Simulation summary

rhombohedral AlZn$_2$SbO$_6$ (R3); DFT-PBEsol; lowest optical phonon at the zone centre (negative if imaginary) 112.2 cm⁻¹; mean electronic relative permittivity 4.346; long-wavelength refractive index (mean over directions) 2.085; birefringence (extraordinary less ordinary index) -0.030
tetragonal Mg$_2$ZrTiIr$_2$Zn$_2$ (P$\bar{4}$m2); SevenNet-0 (machine-learned potential); lowest optical phonon at the zone centre (negative if imaginary) -35.89 cm⁻¹
CaNb2In4 (I4/mmm); DFT-HSE06; lowest optical phonon at the zone centre (negative if imaginary) 76.74 cm⁻¹
triclinic C$_{10}$H$_8$Br$_2$Cl$_2$N$_2$Pt (P$\bar{1}$); r2SCAN+D3(BJ); lowest optical phonon at the zone centre (negative if imaginary) 38.12 cm⁻¹
Al2B2P3N (P3m1); DFT-PBEsol; lowest optical phonon at the zone centre (negative if imaginary) 89.90 cm⁻¹
cubic VFe$_2$Al (Fm$\bar{3}$m), -1% isotropic strain within the (001) plane; DFT-PBEsol; lowest optical phonon at the zone centre (negative if imaginary) 237.9 cm⁻¹
tetragonal Cd$_4$HgSe$_5$ (I$\bar{4}$); MACE-MPA-0 (machine-learned potential); lowest optical phonon at the zone centre (negative if imaginary) 33.97 cm⁻¹
C8H28F6N2O4V2 (P-1), at 2 GPa; rVV10; lowest optical phonon at the zone centre (negative if imaginary) 50.08 cm⁻¹
rhombohedral CuS$_2$ (R$\bar{3}$m); r2SCAN+D3(BJ); lowest optical phonon at the zone centre (negative if imaginary) 117.0 cm⁻¹
Cu7Ag (Fm-3m); EAM (force field); lowest optical phonon at the zone centre (negative if imaginary) 56.39 cm⁻¹
trigonal RuCu$_3$Al$_6$ (P3m1); DFT-HSE06; lowest optical phonon at the zone centre (negative if imaginary) 87.27 cm⁻¹
monoclinic Na$_2$AuBi$_3$ZrS$_8$ (C2/m); PET-OMat-S (machine-learned potential); lowest optical phonon at the zone centre (negative if imaginary) 25.89 cm⁻¹
MoP (P63/mmc); DFT-PBEsol; lowest optical phonon at the zone centre (negative if imaginary) 176.3 cm⁻¹
monoclinic Nb$_2$Ti$_3$Si$_4$ (P2$_1$/c); PET-OMAD-S (machine-learned potential); lowest optical phonon at the zone centre (negative if imaginary) 140.5 cm⁻¹
hexagonal ZrScP$_4$ (P6/mmm); DFT-HSE06; lowest optical phonon at the zone centre (negative if imaginary) 29.92 cm⁻¹
rhombohedral KTcCl$_6$ (R$\bar{3}$m); DFT-PBEsol; lowest optical phonon at the zone centre (negative if imaginary) -26.39 cm⁻¹
tetragonal Mg$_4$Bi$_2$O (I4/mmm); MACE-MPA-0 (machine-learned potential); lowest optical phonon at the zone centre (negative if imaginary) 54.68 cm⁻¹
Pt5Ni4Au (P4/mmm); EAM (force field); lowest optical phonon at the zone centre (negative if imaginary) 34.23 cm⁻¹
tetragonal Be$_4$ZnTe$_5$ (I$\bar{4}$m2); DFT-PBEsol; lowest optical phonon at the zone centre (negative if imaginary) 52.97 cm⁻¹; onset of strong absorption (10 per μm) 3.176 eV; reflectance at 589 nm 27.18 %; refractive index at 589 nm 3.179; extinction coefficient at 589 nm 0.005; refractive index at 193 nm 1.207
rhombohedral NiCu$_6$ (R$\bar{3}$); DFT-HSE06; lowest optical phonon at the zone centre (negative if imaginary) 138.2 cm⁻¹
tetragonal KBaAgHfS$_4$ (P$\bar{4}$2c); MACE-MPA-0 (machine-learned potential); lowest optical phonon at the zone centre (negative if imaginary) -66.16 cm⁻¹
tetragonal TiAg$_2$Al (P4/mmm); DFT-HSE06; lowest optical phonon at the zone centre (negative if imaginary) 85.81 cm⁻¹
tetragonal YCrPt$_6$ (P4/mmm); PET-OMat-S (machine-learned potential); lowest optical phonon at the zone centre (negative if imaginary) 76.56 cm⁻¹
monoclinic ScAlTa$_2$O$_8$ (P2); MACE-MPA-0 (machine-learned potential); lowest optical phonon at the zone centre (negative if imaginary) 95.25 cm⁻¹